Calculated properties

crystal & symmetry & system & method & remark & result \\
\hline
pristine anatase TiO2(101) & - & F atom (in F3Si; bonded to Si, and to Ti of the surface) of reacted SiF4 (split into F3Si (on O and Ti) and F (on Ti)), adsorbed at an areal density of 0.86/nm² & HSE06 ΔSCF on r²SCAN+rVV10 geometries & its lab check passed, but had no case like this; other products may be lower & BE(F 1s) relative to E_vac of the surface prior to adsorption (single-line experimental calibration) 692.77 eV \\
amorphous In-Ga-Zn oxide (In:Ga:Zn = 2:1:2) & - & Zn atom (bonded to 3 O and 1 H; to 4 O without the defect; 1.74 Å from the defect) at an O vacancy with one H 3.2 Å away (charge -1; as H on metal; the missing O was bonded to 1 In, 1 Ga and 2 Zn; the metals nearest to the vacant site are Ga at 1.5 Å, In at 1.9 Å, Zn at 2.2 Å, In at 3.0 Å and In at 3.6 Å) & DFT (r2SCAN) & such values missed their lab check; a learned potential made the glass; metals trap two of the electrons, and in HSE06 such forms are almost never as stable as charge +1 & C_Q(⁶⁷Zn) 34.6 MHz; asymmetry parameter η of the electric field gradient tensor 0.12 \\
gaseous ReO & - & name: rhenium monoxide & binary-encounter-Bethe (BEB) theory on G0W0 levels//ωB97X-D3(BJ) & not checked against measurements; a ground state's spin is unsure; lacks the spin-orbit correction & Maxwellian-averaged ionization rate coefficient at an electron temperature of 2 eV 5.7e-16 m³/s; Maxwellian-averaged ionization rate coefficient at an electron temperature of 3 eV 3.4e-15 m³/s; Maxwellian-averaged ionization rate coefficient at an electron temperature of 5 eV 1.7e-14 m³/s; Maxwellian-averaged ionization rate coefficient at an electron temperature of 10 eV 6.8e-14 m³/s \\
Si–N bond-breaking reaction of Si(NH2)(OH)2-NHSiH3 (a cluster representing silicon nitride) with HF and HCl in water & - & extra explicit H2O: 3, etchant: 1 mol/L, preassociated, mechanism: associative & LC-ωPBE-D3(BJ)/SMD//B3LYP-D4 & this method missed its lab check & free energy of the pre-reaction complex with respect to the isolated reactants at 25 °C -30.7 kJ/mol; free energy of TS1 (Si–F formation with H transfer) relative to the isolated reactants at 25 °C -15.6 kJ/mol; ΔG for forming the first intermediate, an adduct, from the separate reactants at 25 °C -46.5 kJ/mol; relative Gibbs energy of the adduct INT2 (25 °C, separated reactants as zero) -81.5 kJ/mol; relative Gibbs energy of the post-reaction complex (25 °C, separated reactants as zero) -107.5 kJ/mol \\
ZnMgSe2 & P-4m2 & titanium substituting for magnesium (Ti_Mg), atomically ordered alloy & r²SCAN+rVV10 & - & Q_Bader(Ti), q = +2 1.74 e; Q_Bader(Ti), q = +1 1.61 e; Q_Bader(Ti), q = 0 1.35 e \\
alpha-aluminum oxide & - & mercury substituting for aluminum (Hg_Al), charge +1, spin 1, about C3 symmetry, nucleus: O with 4 Al at 1.84 to 2.01 Å, 4.2 Å from the atom with the most spin, mean of 3 alike & r²SCAN on HSE06 geometries & - & nuclear quadrupole coupling constant of ¹⁷O 2.01 MHz; net unpaired spin inside the atomic Voronoi polyhedron 0.026 electrons \\
HCOOH(a) → COOH(a) + H(a) on the Mo(321) surface with a preadsorbed bromine density of 6.3 atoms/nm² & - & simulation cell of 1.11 nm² in the surface plane & rev-vdW-DF2 & this method missed its lab check on clean surfaces' barriers; any barrier to entering the layer is left out & TS energy vs. gas-phase reactant -0.53 eV \\
diamond cubic silicon & Fd-3m & pair made of substitutional sulfur and substitutional platinum (S_Si–Pt_Si), 0 charge state, spin-1, near-C_3v symmetry & PBEsol on HSE06 geometries & the ground state is unsure; a mean over unlike nuclei or directions; not a gapped ground state in this method; sensitive to the k-mesh & N↑ − N↓ summed over all Pt atoms 0.23 electrons; N↑ − N↓ summed over all S atoms 0.05 electrons; N↑ − N↓ summed over all Si atoms 1.72 electrons \\
single F-for-O substitution in an amorphous oxide with cation composition In:Ga:Zn = 4:1:1 & - & on a threefold-coordinated O site with In neighbors at 2.08, 2.12 and 2.13 Å in the pristine host & HISS & a learned potential made the glass; not checked against measurements; one site in one model; includes a lasting rearrangement of the glass & Fermi level, counted upwards from the conduction band minimum, at which the ion takes two electrons and parts into a neutral O vacancy and a distant ion (charge +1) 0.52 eV \\
α-gallium(III) nitride & - & pair made of a missing gallium atom and phosphorus substituting for nitrogen (v_Ga–P_N), total magnetic moment 1 μB for q = -2 and 0 μB for q = -3 & DD-r²SCAN & the same atoms are lower as another defect; such values missed their lab check & vertical emission energy for radiative electron capture at charge state -2 0.09 eV; vertical absorption energy for exciting an electron from the defect at charge -3 to the conduction band 1.08 eV; vertical photoluminescence energy for hole capture at charge -3 2.61 eV; vertical excitation energy from the VBM to the defect level, initial charge state -2 3.60 eV \\
the reaction HF* → F* + H* on Si-terminated NbSi2(10-12) precovered with 16.3 F per nm² & - & 1.53 nm² cell & harmonic transition-state theory on RPBE//rev-vdW-DF2 & the surface itself rearranges; the layer has a lower arrangement that the search missed; the barrier may be too high, as the path starts above the reactants' lowest state; the layer rearranges into a higher form than its reference, and a lower one may exist; may include a further rebuilding of the surface & log10 kf(200 °C) in s⁻¹ -4.7; log10 kf(300 °C) in s⁻¹ -1.9; log10 kf(400 °C) in s⁻¹ 0.1 \\
amorphous gallium-zinc oxide (5:1 Ga:Zn) & - & Ga atom (bonded to 5 O; 3.57 Å from the defect) at an O vacancy holding one H (charge +1; as H on metal; the missing O was bonded to 3 Ga; nearest metals Ga at 1.8 Å, Ga at 1.8 Å, Ga at 2.0 Å, Zn at 2.9 Å and Ga at 3.0 Å) & LAK on r²SCAN geometries & such values missed their lab check; a learned potential made the glass & NQCC C_Q for Ga-71 20.2 MHz \\
dissociation of adsorbed SiBrCl into adsorbed SiBr and adsorbed Cl on the Si-terminated (021) surface of ZrSi2 (c < a < b setting) & - & - & r²SCAN+rVV10//rev-vdW-DF2 & the same calculation in rev-vdW-DF2 missed its lab check; the saddle is mainly another motion than the bond's breaking & transition-state energy relative to the adsorbed reactant 0.34 eV \\
shorted capacitor of tetragonal (P4mm) BaTiO3 (001) between Ru(0001) electrodes & - & 11 cation planes thick, ending in TiO2, hcp Ru strained to fit the film, abrupt single-domain model & r²SCAN+rVV10 & not checked against measurements & algebraically smaller principal strain of the electrode made commensurate with the film (compression negative) -2.1 %; maximum in-plane principal strain applied to the electrode to match the film (positive for tension) 1.8 % \\
clean Ir(111) single-crystal surface & - & ordered monolayer of the phosphonic acid C11H25O3P (R-PO(OH)2 → RPO3H* + ½ H2, R = undecyl), coverage 3.93 molecules nm⁻², 1 per surface cell & rev-vdW-DF2 & this kind of calculation missed its lab check; such changes were mostly too negative & work-function modification Δϕ due to the coating -2.05 eV \\
uncovered (110) face of tungsten & - & adsorbed product of the step NMe2* → NMe* + CH3* (earlier: NMe2 is adsorbed alone), adsorbed at an areal density of 0.88/nm² & r²SCAN on r²SCAN+rVV10 geometries & the product may have lower forms & WF after adsorption 4.36 eV \\
non-crystalline InGaZnO4 & - & In atom (bonded to 6 O; 3.58 Å from the defect) at an O vacancy with one H 2.1 Å away (charge -1; as H on metal; the missing O was bonded to 1 Ga and 2 Zn; the metals nearest to the vacant site are Zn at 1.4 Å, Ga at 1.6 Å, Zn at 2.8 Å, Zn at 3.4 Å and Zn at 3.6 Å) & HSE06 on r²SCAN geometries & such values missed their lab check, which had only other elements; a learned potential made the glass; metals trap two of the electrons, and in HSE06 such forms are almost never as stable as charge +1 & ¹¹⁵In quadrupole coupling C_Q (eQV_zz/h) 195 MHz \\
β-gallium(III) oxide & C2/m & vanadium substituting for gallium, lowest formation energy configuration for each q & DD-r²SCAN & the supercell may bias an open shell's anisotropy; not checked against measurements & formation energy shift per percent of tensile biaxial (001) strain, q = +1, at EF = EV 27 meV/%; strain derivative of the defect formation energy under uniaxial tension along [100], charge state +1, Fermi level at the VBM 21 meV/% \\
Nb4N3 & I4/mmm & potassium diffusing by the vacancy mechanism, substituting for Nb, as a complex with a vacant Nb site & DFT (r2SCAN) & - & net atomic charge of K from Bader analysis, lowest-energy state 0.63 e; K magnetic moment in the lowest-energy configuration 0 μB; ground-state relaxation volume 2.3 Å³; d_min(K-N) in the lowest-energy configuration 2.54 angstrom; d_min(K-Nb) in the lowest-energy configuration 2.91 angstrom \\
clean m-ZrO2(-111) & - & N atom (bonded to 2 C and Zr; one of 2 alike) of intact adsorbed Zr(NMe2)4, adsorbed at an areal density of 0.75/nm² & PBEsol ΔSCF on r²SCAN+rVV10 geometries & its lab check passed, but had no case like this; at best metastable, as a reacted form is lower & BE(N 1s) relative to E_vac of the surface prior to adsorption (single-line experimental calibration) 402.51 eV \\
Ga vacancy near the SiO2 interface on both polar faces of GaN & - & 6.0 Å into the GaN from interface 1 (Ga-face (0001) GaN against SiO2), site bonded to 4 N & DFT (r2SCAN) & one site in one model; the defect moves or rebonds away from this site; not converged with the cell's size; an unsure charge correction; the same calculation in HSE06 missed its lab check & (+3/0) charge transition level above the VBM of GaN 0.35 eV \\
V_S–NH complex near the a-Al2O3/monolayer MoS2 interface & - & distance to interface 1 = 1.5 Å, in 1L-MoS2 & HISS & one site in one model; the passivant doesn't stay bonded at the defect; not checked against measurements & binding energy (positive if bound) relative to a free NH radical, charge +1 before and after 6.39 eV; binding energy (positive if bound) relative to a free NH radical (Fermi level at the VBM of monolayer MoS2) 6.43 eV \\
solute S atom at the coincidence boundary between the (0001) faces of Ru and Ti & - & 1 solute per 1.01 nm², 16:13 surface unit cell match, twist angle 13.9°, Ti strain 2.2% and 2.2% & DFT-PBEsol & the same calculation in r2SCAN missed its lab check; an idealized interface, with no sites tried inside the Ti; the conductor would break within itself first & solute-induced change in the work of separation per solute atom in the Rice-Wang model, solute on the Ti side after fracture (negative = embrittling) -2.20 eV \\
4H-silicon carbide & - & pair made of beryllium substituting for silicon and aluminum substituting for silicon (Be_Si–Al_Si), lowest formation energy configuration for each q & DD-r²SCAN & the spin is unsure; not checked against measurements & lowest principal value of the force dipole tensor at defect charge q = -1, Fermi level at the top of the valence band (positive when it dilates the crystal) -1.9 eV; elastic dipole P_mid (intermediate eigenvalue, positive for outward expansion of the crystal), charge -1, EF = VBM 5.0 eV; P1 in the -1 charge state for EF = Ev (elastic dipole principal values ordered P1 ≥ P2 ≥ P3, positive for dilatation of the crystal) 12.4 eV \\